DD-r2SCANH gives P<sub>Al</sub> in delafossite copper aluminum oxide (No. 166) (site fraction 1/16) a calculated maximum gap around the Fermi energy of 3.201 eV and a calculated highest occupied to lowest unoccupied eigenvalue gap of 3.201 eV. SevenNet-l3i5 (machine-learned potential) predicts that NbFe (No. 221) has an average volume per atom of 14.3 Å³/atom. r²SCAN gives neutral W<sub>Hf</sub> (site 2 of 3) in Hf<sub>3</sub>Ti<sub>2</sub>W<sub>3</sub>C<sub>4</sub> (No. 156) (relative to the pure elements, supercell of 48 atoms) (remark: doubtful: the cells may differ in a second way, such as a distortion that only some of them made, so their differences needn't come from the stated change) a ΔE<sub>f</sub> of 0.34 eV. GGA-PBEsol gives Al<sub>Sc</sub> (site 2 of 3) in Sc<sub>5</sub>SeS<sub>5</sub> (No. 2) (site fraction 1/15) a substitutional energy of 3.15 eV. vdW-DF predicts that the (010) surface of NbVO5 (P21/m) (9.2 Å film) has a valence band maximum below the vacuum level of 6.54 eV. r²SCAN gives the Zr<sub>2</sub>Fe<sub>3</sub>Si(10-10) surface (No. 194) (film thickness 12.8 Å) an average nearest-neighbor distance of 2.595 Å, a slab thickness between the outermost nuclei of 11.56 Å and a shortest interatomic distance of 2.345 Å. HSE gives the (001) surface of Ni4ZnO5 (Immm) (21.9 Å film) (remark: not the ground state; doubtful: it includes the strain energy of another functional's geometry) a γ<sub>surf</sub> of 1.92 J/m2. GGA-PBEsol gives La<sub>4</sub>InGa<sub>3</sub>O<sub>12</sub> (No. 2) a hole effective mass (harmonic mean over directions) of 2.546 mₑ and a mixing enthalpy with respect to Pnma LaInO<sub>3</sub> and Pnma LaGaO<sub>3</sub> of 16.52 meV/atom. r²SCAN gives LaYCd<sub>6</sub> (No. 123) a heat of formation of -0.33 eV per atom. r²SCAN gives the VMnGa(100) surface (No. 107) (film thickness 11.8 Å) (remark: doubtful) a work function of 3.83 eV. r2SCAN-L gives Hf<sub>W</sub> in VWGeSi<sub>3</sub> (No. 38) (site fraction 1/6) (remark: doubtful: it includes the strain energy of another functional's geometry) a substitutional energy of 0.20 eV. GGA-PBEsol gives Mg<sub>5</sub>ZnGa<sub>6</sub> (No. 71) a min. optical phonon freq. at Γ (imag. as negative) of 45.92 cm^-1. rVV10 predicts that neutral As<sub>Cu</sub> in UCu<sub>2</sub>As<sub>2</sub> (No. 164) (relative to the pure elements, supercell of 30 atoms) (remark: doubtful: it includes the strain energy of another functional's geometry) has a ΔE<sub>f</sub> of 1.71 eV. PET-OMat-S (machine-learned potential) predicts that Sn<sub>As</sub> in Na<sub>3</sub>AlAs<sub>2</sub> (No. 72) (site fraction 1/16) has a substitutional energy of 1.78 eV. GGA-PBEsol gives MgMnF<sub>4</sub> (No. 15) (remark: doubtful) a hole effective mass (harmonic mean over directions) of 4.709 mₑ. DFT-LDA predicts that a (001) film of Pt2Cu (about 11 Å thick, with Pd for the outermost Pt) has a density of states N(E) averaged over approximately E<sub>F</sub> ± 0.2 eV of 1.271 states/eV per atom.